When Mo/Si-terminated tetragonal MoSi<sub>2</sub>(110) with one Si atom 4.5 Å below the surface replaced by Pt is calculated with RPBE on rescaled rev-vdW-DF2 geometries (remark: the same calculation in rev-vdW-DF2 missed its lab check on pure metals), the substitution energy (Pt taken from solid Pt, Si returned to solid Si) is 2.19 eV.
We ran rev-vdW-DF2//r²SCAN+rVV10 on the ligand transfer F* + Hhfac → hfac* + HF, which hands hfac to a top Sn atom (originally bonded to 6 F) on (001) SnF<sub>4</sub> (lateral cell area of 1.65 nm²) (remark: r2SCAN+rVV10 missed its lab check on barriers; a higher saddle may lie on the way) and found that its activation barrier (from the adsorbed state) is 0.73 eV, its transition-state energy (relative to the separated reactants) is 0.09 eV and its reverse barrier (from the adsorbed products) is -0.01 eV.
We ran r²SCAN on HSE06 geometries on a pair made of Ga incorporated on the Mg sublattice and Ti incorporated on the Mg sublattice in MgO (charge 0, spin 1/2, about C2v symmetry, nucleus: Ga with 4 O at 2.08 to 2.24 Å, part of the defect, 2.62 Å from the atom with the most spin) (remark: this charge is never the stable one; the isotropic part lacks core polarization; in a test radical the isotropic part was over 25% off the all-electron value) and found that its isotropic ⁶⁹Ga hyperfine coupling a is -1509 MHz and its axial ⁶⁹Ga hyperfine coupling b (A∥ = a + 2b) is 1.63 MHz.
We ran r²SCAN+rVV10 on the etch step *ZrBr + HBr(g) → *ZrBr-Br + H (on 1 O), where Br is shared with Zr (HBr splitting its H-Br bond; once the site has reacted with 1 HBr) on clean (001) face of ZrO<sub>2</sub> in the monoclinic phase (periodic slab with a lateral area of 1.07 nm²) (remark: the saddle may be that of another motion; the surface is metastable, as it has a lower form; charges from the smooth valence density) and found that its total Bader charge of the atoms that came from the gas (at the transition state) is 0.01 e.
When an O atom (bonded to 1 In and 2 Zn at 1.92 to 2.05 Å) in amorphous In-Ga-Zn-O (In:Ga:Zn = 2:1:2) (quenched structure 7, no defects) is calculated with LAK on r²SCAN geometries (remark: such values missed their lab check; a learned potential made the glass), the quadrupole coupling C_Q of ¹⁷O is 4.80 MHz.
We ran r²SCAN on r²SCAN+rVV10 geometries on a Ta atom (in Cl3H2NTa; bonded to N and 3 Cl, and to 2 O of the surface) of the adsorbed product of the step O-TaCl4* + NH3 → O-TaCl3(NH2)* + HCl (earlier: TaCl5 binds at O-H and loses Cl as HCl) on SiO<sub>2</sub>(101) (α-cristobalite, single SiOH: 4.9 nm⁻²) (adsorbate coverage of 0.61 per nm²) (remark: the product may have lower forms) and found that its Bader charge of Ta (ground state) is 2.69 e, its Bader charge of Ta (with the core hole, counting its charge) is 2.46 e and its adsorbate's gain of Bader electrons with the core hole (which overstates the charge transfer) is 0.34.
When Pd substituted for one Ta atom 3.7 Å beneath the N-terminated (10-11) surface of ε-TaN is calculated with rev-vdW-DF2 (remark: metastable, as a structure with a displaced host atom lies over 1 eV lower), the height of Pd above the clean surface's top atoms is -3.85 Å, the displacement of Pd from the lattice site is 0.47 Å, the distance from Pd to the nearest N is 2.12 Å, the distance from Pd to the nearest Ta is 2.71 Å, the Bader charge of Pd is 0.22 e and the largest displacement of a host atom is 0.33 Å.
We ran rev-vdW-DF2 on the reaction WBr* → W* + Br* on Si-terminated tetragonal WSi2(112) precovered with 14.5 Si per nm² (1.24 nm² cell) (remark: this method missed its lab check on clean surfaces' barriers; the barrier may be too high, as the path starts above the reactants' lowest state; the search may have missed a lower arrangement of the layer) and found that its energy of the transition state less that on the clean surface, both relative to the gas is -0.17 eV.
We ran r²SCAN ΔSCF on an O atom (bonded to 3 Al at 1.71 to 1.91 Å; 2.6 Å from the defect's centre; 5.3 Å into the amorphous Al2O3 from the electrode's outer plane) at an O vacancy (3.8 Å into the amorphous Al2O3 from the electrode's outer plane) in a stack of amorphous Al2O3 between W(110) electrodes with 6.2 more O per nm² (remark: atoms' shifts narrowly missed their lab check; one small model of the interface; the stack has a lower, rebuilt form; includes a wider rearrangement of the stack; a lower structure may be missing; the oxide's binding energies are probably too high) and found that its core-level O 1s binding energy (from the Fermi level, calibrated to one measured line) is 532.60 eV.
When Mo in an interstitial position in monoclinic HfO<sub>2</sub> in P2<sub>1</sub>/c, monoclinic is calculated with DD-RSH-CAM (remark: a lower state may be missing; less sure for a partly filled d or f shell; this method missed its lab check), the transition level above valence band (-1/-2) is 6.26 eV and the transition level below conduction band (-1/-2) is 0.59 eV.
When gaseous POF (name: fluorooxophosphorus) is calculated with binary-encounter-Bethe (BEB) theory on G0W0 levels//ωB97X-D3(BJ) (remark: not checked against measurements), the total electron-impact ionization cross section at 200 eV is 4.63 Å², the total electron-impact ionization cross section at 500 eV is 2.91 Å² and the total electron-impact ionization cross section at 1000 eV is 1.81 Å².
We ran HSE06 on r²SCAN geometries on an O atom (bonded to 1 In, 1 Ga and 2 Zn; 3.74 Å from the defect) at an O vacancy (charge +2; the missing O was bonded to 2 In and 2 Zn; nearest metals Zn at 1.8 Å, In at 2.3 Å, In at 2.3 Å, Zn at 2.8 Å and Ga at 3.3 Å) in amorphous In-Ga-Zn-O (In:Ga:Zn = 1:1:2) (remark: such values missed their lab check; a learned potential made the glass; the sign means little, as η is near 1) and found that its quadrupole coupling C_Q of ¹⁷O is 3.77 MHz.
When interstitial O in CoSi2 in Fm-3m (another low site, O next to 2 Si and 2 Co, 1.33 Å from the nearest ideal Si site) is calculated with r2SCAN meta-GGA (remark: not checked against measurements), the relative energy (above r2SCAN's most stable site, which has O next to 2 Si, host Co displaced off the lattice sites; without zero-point energy) is 0.04 eV.
We ran r2SCAN meta-GGA on Rh self-diffusion along the coincidence interface of Rh(111) with Si-terminated 3C-SiC(111) (matched at 4:3 surface cells, rotated by 30°, SiC strained by 0.7% and 0.7%) (remark: this method missed its lab check; an idealized interface; may depend on the cell's width) and found that its migration barrier of the Rh self-interstitial (along [-101]) is 1.22 eV and its migration barrier of the Rh self-interstitial (along [1-21]) is 1.22 eV.
When a pair made of Mg incorporated on the Ga sublattice and Mn incorporated on the Ga sublattice in GaN (charge -1, spin 2, about Cs symmetry, nucleus: Ga with 4 N at 1.92 to 1.95 Å, 3.21 Å from the atom with the most spin, mean of 2 alike) is calculated with PBEsol on HSE06 geometries (remark: the isotropic part lacks core polarization), the isotropic ⁶⁹Ga hyperfine coupling a is 17.6 MHz and the axial ⁶⁹Ga hyperfine coupling b (A∥ = a + 2b) is 1.01 MHz.
When the band of the up-and-down vibration of H bonded to three Mo (mixed with the in-plane vibration of H bonded to three Mo; one mode per cell) at the reacting site after the step N2H4 → NHNH2* + H* (N2H4 dissociates at a bond to H) on half a monolayer of O in threefold-hollow sites on Mo(110), 2×1 (lateral cell size 1.1 nm²) is calculated with DFT (PBEsol) (remark: not checked against measurements; the product may have lower forms), the infrared intensity (per cell, field normal to the surface) is 0.9 km/mol.